Computed values

r2SCAN predicts that MnGa (P2<sub>1</sub>3, no. 198) has a D(E) averaged from about 0.2 eV below to about 0.2 eV above E<sub>F</sub> of 0.555 states/eV per atom, a degree of spin polarisation around E<sub>F</sub> of -69.29 % and a maximum local spin moment of 3.397 μ_B.
PET-MAD-S 1.6 (machine-learned potential) gives PtZn<sub>2</sub>Ga (P4/mmm, no. 123) a volume per atom of 14.7 Å^3/atom.
r2SCAN gives AlSnO<sub>3</sub> (P-31m, no. 162) (remark: without LO-TO splitting) a highest optical phonon frequency at Γ of 769 cm^-1.
LDA predicts that PbCu<sub>2</sub>O<sub>3</sub> (Cmmm, no. 65) (fixed BaCu<sub>2</sub>O<sub>3</sub> cell) has a D(E) averaged from about 0.2 eV below to about 0.2 eV above E<sub>F</sub> of 0.333 states/eV per atom.